Simulation summary

Al4As3Sb in R3m (-2% biaxial strain in the (0001) plane) was studied in PBE+D3(BJ), where its E_strain equals 9.263 meV per atom and its half-trace of the in-plane stress tensor (compression negative) equals -3.130 GPa.